DFT results

Q: What does r²SCAN give for CaNi₄SbP₂ [P4/mmm]?
A: The formation energy is -0.59 eV per atom.

Q: What does r2SCAN+rVV10 give for RaIn2Po4 [I422]?
A: The formation energy is -0.73 eV per atom.

Q: What does r2SCAN+rVV10 give for CaCl₂·H₂O [Pnma]?
A: The formation energy is -1.96 eV per atom.
As measured, CaCl2(H2O)1 (phase not stated) has a formation enthalpy of -265.1 kcal/mol (single crystal, 298 K).

Q: What does r²SCAN give for Ti₅TaSn₂ [I4/mmm]?
A: The formation energy is -0.25 eV per atom.

Q: What does r²SCAN give for NbPd₆Cu [P4/mmm]?
A: The formation energy is -0.30 eV per atom.

Q: What does r²SCAN give for HfIrCu4 [F-43m]?
A: The formation energy is -0.30 eV per atom.

Q: What does r²SCAN give for La2RuC4 [Ibam]?
A: The formation energy is -0.30 eV per atom.

Q: What does r²SCAN give for LaAgPF [P4/nmm]?
A: The formation energy is -2.12 eV per atom.

Task: estimate the r2SCAN+rVV10 result for In₅BrCl₄ [I4/m].
Answer: formation energy -0.87 eV per atom

Q: What does r²SCAN give for V₅MoCr₄ [P4/mmm]?
A: The formation energy is 0.01 eV per atom.

Q: What does r²SCAN give for CrHfN₂ [I4₁/amd]?
A: The formation energy is -1.35 eV per atom.

Task: estimate the r²SCAN result for Mg₆AgIn₂ [P6̄2m].
Answer: formation energy -0.14 eV per atom